According to r2SCAN + SOC, CsK2Bi2Br9 in #150 has a spin splitting of the valence band of 20 meV, a valence-band spin-splitting constant of 0.09 eV Å, a conduction-band spin splitting of 24 meV and a coefficient α of the linear-in-k spin splitting in the conduction band of 0.45 eV Å.

According to r2SCAN + SOC, Ca2C3 in #43 has a spin splitting of the valence band of 2 meV and a conduction-band spin splitting of 0.00 meV.

According to r2SCAN + SOC, Ba3NI3 in C2/m has a spin splitting of the valence band of 0.00 meV, a valence-band spin-splitting constant of 0.00 eV Å, a conduction-band spin splitting of 0.00 meV and a coefficient α of the linear-in-k spin splitting in the conduction band of 0.00 eV Å.

At the r2SCAN + SOC level, UV2O8 (uranyl metavanadate) in #62 shows a spin splitting of the valence band of 0.00 meV, a valence-band spin-splitting constant of 0.00 eV Å, a conduction-band spin splitting of 0.00 meV and a coefficient α of the linear-in-k spin splitting in the conduction band of 0.00 eV Å.

According to r2SCAN + SOC, KClO2 (potassium chlorite) in #63 has a spin splitting of the valence band of 0.00 meV, a valence-band spin-splitting constant of 0.00 eV Å, a conduction-band spin splitting of 0.00 meV and a coefficient α of the linear-in-k spin splitting in the conduction band of 0.00 eV Å.

At the r2SCAN + SOC level, C11H18F3NO3 in P21/m shows a spin splitting of the valence band of 0.00 meV, a valence-band spin-splitting constant of 0.00 eV Å, a conduction-band spin splitting of 0.00 meV and a coefficient α of the linear-in-k spin splitting in the conduction band of 0.00 eV Å.

According to r2SCAN + SOC, CsB3O3F2(OH)2 in #14 has a spin splitting of the valence band of 0.00 meV, a valence-band spin-splitting constant of 0.00 eV Å, a conduction-band spin splitting of 0.00 meV and a coefficient α of the linear-in-k spin splitting in the conduction band of 0.00 eV Å.

According to r2SCAN + SOC, Cs3SrMg2H9 in #164 has a spin splitting of the valence band of 0.00 meV, a valence-band spin-splitting constant of 0.00 eV Å, a conduction-band spin splitting of 0.00 meV and a coefficient α of the linear-in-k spin splitting in the conduction band of 0.00 eV Å.

At the r2SCAN + SOC level, MgScGaO4 in Imma shows a spin splitting of the valence band of 0.00 meV, a valence-band spin-splitting constant of 0.00 eV Å, a conduction-band spin splitting of 0.00 meV and a coefficient α of the linear-in-k spin splitting in the conduction band of 0.00 eV Å.

At the r2SCAN + SOC level, Ba2LaAg5O6 in #12 shows a spin splitting of the valence band of 0.00 meV, a valence-band spin-splitting constant of 0.00 eV Å, a conduction-band spin splitting of 0.00 meV and a coefficient α of the linear-in-k spin splitting in the conduction band of 0.00 eV Å.

According to r2SCAN + SOC, Zn2BeWN4 in Pmn21 has a spin splitting of the valence band of 3 meV and a conduction-band spin splitting of 0.00 meV.

According to r2SCAN + SOC, TlAgTeO3 in #45 has a spin splitting of the valence band of 0.00 meV and a conduction-band spin splitting of 38 meV.